| formula | case | functional | remark | result |
|---|---|---|---|---|
| Ge(110) surface with H termination | reaction SnCl2(g) + H* → SnHCl2* (insertion in a surface bond) at a surface Ge atom, 1.36 nm² surface cell | RPBE//r2SCAN+rVV10 | not checked against measurements | barrier height referenced to the adsorbed state 1.64 eV; transition-state energy relative to the separated reactants 1.63 eV; energy barrier of the reverse step 1.40 eV |
| hydroxylated α-cristobalite SiO2(101) (single silanols, 4.9 OH/nm²) | band of the O-H stretch of hydrogen-bonded OH bonded to Si (the highest in wavenumber of 3 such; one mode per cell) at the reacting site after the step O-H* + Si(nPr)(OMe)3 → O-Si(nPr)(OMe)2* + MeOH, cell area 1.6 nm² | rev-vdW-DF2 | the product may have lower forms | bond length averaged over the stretching bonds 0.985 Å |